{"compound": "amorphous In-Ga-Zn-O (In:Ga:Zn = 1:4:1)", "system": "O atom (neighbours Ga at 1.91 Å (which has 5 O), Zn at 2.12 Å (4 O), In at 2.12 Å (5 O), In at 2.37 Å (6 O); 2.41 Å from the defect) at an O vacancy (charge +2; the missing O was bonded to 2 Ga and 1 Zn; nearest metals Ga at 1.9 Å, Zn at 2.1 Å, Ga at 2.6 Å, Ga at 3.4 Å and Ga at 3.4 Å), spectrum broadened by 1 eV, photon energies calibrated using the experimental ZnO peak", "method": "r2SCAN with a full core hole", "remark": "such values missed their lab check; a learned potential made the glass; includes a lasting rearrangement of the glass", "onset of the O K-edge absorption (where the cross-section reaches 0.25 Mb) [eV]": 531.99, "centroid of the O K-edge absorption (over 528 to 548 eV) [eV]": 538.42, "peak energy of the O K-edge absorption (1st of 3 peaks) [eV]": 534.8, "peak energy of the O K-edge absorption (2nd of 3 peaks) [eV]": 538.6, "peak energy of the O K-edge absorption (3rd of 3 peaks) [eV]": 545.7}
{"compound": "a-Ga-Zn-O (cation ratio Ga:Zn = 5:1)", "system": "O atom (neighbours Ga at 1.87 Å (which has 4 O), Ga at 1.95 Å (5 O), Ga at 2.02 Å (5 O)), quenched structure 8, no defects, broadening of 1 eV, energy axis shifted so the ZnO peak matches experiment", "method": "r2SCAN with half a core hole", "remark": "such values missed their lab check; a learned potential made the glass", "onset of the O K-edge absorption (where the cross-section reaches 0.25 Mb) [eV]": 532.68, "centroid of the O K-edge absorption (over 528 to 548 eV) [eV]": 539.23, "peak energy of the O K-edge absorption (1st of 3 peaks) [eV]": 534.7, "peak energy of the O K-edge absorption (2nd of 3 peaks) [eV]": 541.4, "peak energy of the O K-edge absorption (3rd of 3 peaks) [eV]": 546.3}
{"compound": "amorphous In-Zn oxide (In:Zn = 1:2)", "system": "O atom (neighbours Zn at 1.96 Å (which has 4 O), Zn at 2.00 Å (4 O), Zn at 2.12 Å (5 O), In at 2.23 Å (6 O)), defect-free, quenched sample 4, 1 eV broadening, energy scale calibrated to ZnO's measured peak", "method": "r2SCAN with a full core hole", "remark": "such values missed their lab check; a learned potential made the glass", "onset of the O K-edge absorption (where the cross-section reaches 0.25 Mb) [eV]": 532.04, "centroid of the O K-edge absorption (over 528 to 548 eV) [eV]": 538.24, "peak energy of the O K-edge absorption (1st of 2 peaks) [eV]": 533.9, "peak energy of the O K-edge absorption (2nd of 2 peaks) [eV]": 537.9}
{"compound": "amorphous In-Zn oxide (In:Zn = 5:1)", "system": "O atom (neighbours Zn at 1.93 Å (which has 4 O), Zn at 1.99 Å (4 O), In at 2.07 Å (6 O)), defect-free, quenched sample 2, 1 eV broadening, energy scale calibrated to ZnO's measured peak", "method": "LAK with a full core hole on r2SCAN geometries", "remark": "such values missed their lab check; a learned potential made the glass", "onset of the O K-edge absorption (where the cross-section reaches 0.25 Mb) [eV]": 531.16, "centroid of the O K-edge absorption (over 528 to 548 eV) [eV]": 538.20, "peak energy of the O K-edge absorption (1st of 5 peaks) [eV]": 533.6, "peak energy of the O K-edge absorption (2nd of 5 peaks) [eV]": 535.4, "peak energy of the O K-edge absorption (3rd of 5 peaks) [eV]": 539.6, "peak energy of the O K-edge absorption (4th of 5 peaks) [eV]": 543.5}
{"compound": "amorphous InGaZnO4 (cooled at 270 K/ps)", "system": "O atom (neighbours Ga at 1.91 Å (which has 4 O), In at 2.17 Å (6 O), In at 2.20 Å (5 O), In at 2.27 Å (6 O)), defect-free, quenched sample 6, 1 eV broadening, energy scale calibrated to ZnO's measured peak", "method": "LAK with a full core hole on r2SCAN geometries", "remark": "such values missed their lab check; a learned potential made the glass", "onset of the O K-edge absorption (where the cross-section reaches 0.25 Mb) [eV]": 531.94, "centroid of the O K-edge absorption (over 528 to 548 eV) [eV]": 538.46, "peak energy of the O K-edge absorption (1st of 4 peaks) [eV]": 533.7, "peak energy of the O K-edge absorption (2nd of 4 peaks) [eV]": 536.7, "peak energy of the O K-edge absorption (3rd of 4 peaks) [eV]": 538.7, "peak energy of the O K-edge absorption (4th of 4 peaks) [eV]": 540.9}
{"compound": "a-In-Ga-O (cation ratio In:Ga = 3:1)", "system": "O atom (neighbours In at 2.12 Å (which has 5 O), In at 2.21 Å (5 O), In at 2.21 Å (6 O), In at 2.23 Å (6 O); 2.67 Å from the defect) at an O vacancy (charge 0; the missing O was bonded to 4 In; nearest metals In at 1.8 Å, In at 2.0 Å, In at 2.4 Å, In at 2.6 Å and In at 3.3 Å), spectrum broadened by 1 eV, photon energies calibrated using the experimental ZnO peak", "method": "LAK with a full core hole on r2SCAN geometries", "remark": "such values missed their lab check; a learned potential made the glass; it may ionize in a larger cell", "onset of the O K-edge absorption (where the cross-section reaches 0.25 Mb) [eV]": 531.49, "centroid of the O K-edge absorption (over 528 to 548 eV) [eV]": 538.35, "peak energy of the O K-edge absorption (1st of 2 peaks) [eV]": 533.5, "peak energy of the O K-edge absorption (2nd of 2 peaks) [eV]": 538.2}
{"compound": "amorphous In-Ga-Zn-O (In:Ga:Zn = 2:3:1)", "system": "O atom (neighbours Ga at 1.85 Å (which has 5 O), Ga at 1.87 Å (5 O), In at 2.21 Å (5 O)), quenched structure 8, no defects, broadening of 1 eV, energy axis shifted so the ZnO peak matches experiment", "method": "LAK with a full core hole on r2SCAN geometries", "remark": "such values missed their lab check; a learned potential made the glass", "onset of the O K-edge absorption (where the cross-section reaches 0.25 Mb) [eV]": 532.31, "centroid of the O K-edge absorption (over 528 to 548 eV) [eV]": 538.73, "peak energy of the O K-edge absorption (1st of 3 peaks) [eV]": 534.3, "peak energy of the O K-edge absorption (2nd of 3 peaks) [eV]": 539.2, "peak energy of the O K-edge absorption (3rd of 3 peaks) [eV]": 545.8}
{"compound": "amorphous In-Ga-Zn-O (In:Ga:Zn = 3:2:1)", "system": "O atom (of a hydroxyl; neighbours Zn at 2.05 Å (which has 5 O), In at 2.16 Å (6 O), In at 2.63 Å (6 O); H at 0.975 Å; 0.97 Å from the defect) at interstitial H (charge +1; as a hydroxyl; nearest metals Zn at 2.4 Å, Ga at 2.5 Å, In at 2.6 Å, In at 2.9 Å and Ga at 3.0 Å), spectrum broadened by 1 eV, photon energies calibrated using the experimental ZnO peak", "method": "r2SCAN with half a core hole", "remark": "such values missed their lab check; a learned potential made the glass", "onset of the O K-edge absorption (where the cross-section reaches 0.25 Mb) [eV]": 533.26, "centroid of the O K-edge absorption (over 528 to 548 eV) [eV]": 539.96, "peak energy of the O K-edge absorption (1st of 2 peaks) [eV]": 535.5, "peak energy of the O K-edge absorption (2nd of 2 peaks) [eV]": 540.5}
{"compound": "a-In-Ga-O (cation ratio In:Ga = 1:2)", "system": "O atom (of a hydroxyl; neighbours Ga at 1.90 Å (which has 4 O), Ga at 2.15 Å (6 O), In at 2.59 Å (5 O); H at 0.986 Å; 0.99 Å from the defect) at interstitial H (charge +1; as a hydroxyl; nearest metals Ga at 2.3 Å, Ga at 2.7 Å, In at 2.7 Å, Ga at 2.8 Å and Ga at 2.9 Å), spectrum broadened by 1 eV, photon energies calibrated using the experimental ZnO peak", "method": "LAK with a full core hole on r2SCAN geometries", "remark": "such values missed their lab check; a learned potential made the glass; includes a lasting rearrangement of the glass", "onset of the O K-edge absorption (where the cross-section reaches 0.25 Mb) [eV]": 533.67, "centroid of the O K-edge absorption (over 528 to 548 eV) [eV]": 539.70, "peak energy of the O K-edge absorption (1st of 4 peaks) [eV]": 535.2, "peak energy of the O K-edge absorption (2nd of 4 peaks) [eV]": 537.3, "peak energy of the O K-edge absorption (3rd of 4 peaks) [eV]": 539.0, "peak energy of the O K-edge absorption (4th of 4 peaks) [eV]": 540.3}
{"compound": "a-In-Zn-O (cation ratio In:Zn = 1:1)", "system": "O atom (neighbours Zn at 1.87 Å (which has 3 O), Zn at 1.94 Å (4 O), Zn at 2.03 Å (4 O), Zn at 2.14 Å (4 O); 2.28 Å from the defect) at an O vacancy (charge +2; the missing O was bonded to 1 In and 2 Zn; nearest metals Zn at 2.1 Å, Zn at 2.1 Å, In at 2.5 Å, In at 3.4 Å and Zn at 3.5 Å), spectrum broadened by 1 eV, photon energies calibrated using the experimental ZnO peak", "method": "r2SCAN with half a core hole", "remark": "such values missed their lab check; a learned potential made the glass", "onset of the O K-edge absorption (where the cross-section reaches 0.25 Mb) [eV]": 531.45, "centroid of the O K-edge absorption (over 528 to 548 eV) [eV]": 538.79, "peak energy of the O K-edge absorption (1st of 3 peaks) [eV]": 535.1, "peak energy of the O K-edge absorption (2nd of 3 peaks) [eV]": 540.4, "peak energy of the O K-edge absorption (3rd of 3 peaks) [eV]": 545.7}
{"compound": "a-Ga-Zn-O (cation ratio Ga:Zn = 1:2)", "system": "O atom (neighbours Ga at 1.86 Å (which has 4 O), Ga at 1.94 Å (5 O), Zn at 2.10 Å (4 O)), quenched structure 6, no defects, broadening of 1 eV, energy axis shifted so the ZnO peak matches experiment", "method": "r2SCAN with half a core hole", "remark": "such values missed their lab check; a learned potential made the glass", "onset of the O K-edge absorption (where the cross-section reaches 0.25 Mb) [eV]": 532.23, "centroid of the O K-edge absorption (over 528 to 548 eV) [eV]": 538.72, "peak energy of the O K-edge absorption (1st of 3 peaks) [eV]": 534.9, "peak energy of the O K-edge absorption (2nd of 3 peaks) [eV]": 537.2, "peak energy of the O K-edge absorption (3rd of 3 peaks) [eV]": 542.4}
{"compound": "a-Ga-Zn-O (cation ratio Ga:Zn = 1:1)", "system": "O atom (neighbours Ga at 1.83 Å (which has 4 O), Zn at 1.91 Å (4 O), Zn at 1.94 Å (3 O); 3.03 Å from the defect) at an O vacancy (charge 0; the missing O was bonded to 1 Ga and 2 Zn; nearest metals Ga at 1.5 Å, Zn at 1.6 Å, Zn at 1.8 Å, Zn at 2.9 Å and Zn at 3.8 Å), spectrum broadened by 1 eV, photon energies calibrated using the experimental ZnO peak", "method": "LAK with a full core hole on r2SCAN geometries", "remark": "such values missed their lab check; a learned potential made the glass", "onset of the O K-edge absorption (where the cross-section reaches 0.25 Mb) [eV]": 531.92, "centroid of the O K-edge absorption (over 528 to 548 eV) [eV]": 538.40, "peak energy of the O K-edge absorption (the only peak) [eV]": 535.3}